Simulation summary

[GGA-PBEsol] N15 Na1 Sc3 Ti5 V6 [C2, No. 5]: bulk modulus = 242 GPa
[r²SCAN] Fe3 Mn1 V4 [P-4m2, No. 115]: volume = 12.6 Å³/atom
[r²SCAN] Cu1 La3 O5 [P1, No. 1]: density = 5.82 g/cm³, energy above competing phases = 82 meV/atom, cohesive energy = 6.41 eV/atom
[r²SCAN] Cr1 Cu1 Fe1 Pt1 W4 [P-1, No. 2]: density = 15.64 g/cm³, energy above competing phases = 88 meV/atom
[r2SCAN+rVV10] ordered Hg₀.₅Zn₀.₅S [I-42d, No. 122]: volume = 22.2 Å³/atom
[r2SCAN+rVV10] Rb2HfTeO6 [Fm-3m], (210) surface: surface energy = 1.35 J/m2
[r²SCAN] Ca2PdZrO6 [C2/m]: volume = 11.9 Å³/atom
[r2SCAN+rVV10] Se2 Te1 Zn3 [I-4m2, No. 119]: density = 5.50 g/cm³, energy above competing phases = 21 meV/atom, cohesive energy = 2.87 eV/atom